L10-ordered MnGa(110) (7.7 Å thick film) was studied in GGA-PBE, where its work function φ equals 4.49 eV.
Si3GeSn2(11-20) in P3m1 (slab thickness 4.1 Å, H-passivated) was studied in GGA-PBEsol, where its electron affinity (EA) equals 3.03 eV.
Ba2YTaO6(110) in Fm-3m (8.9 Å thick film) was studied in GGA-PBE (remark: doubtful: it includes the strain energy of another functional's geometry), where its E_surf equals 1.36 J/m^2.
Within GGA-PBE, MoAl12(001) in Im-3 (7.5 Å thick film) is found to have a work function φ of 4.06 eV.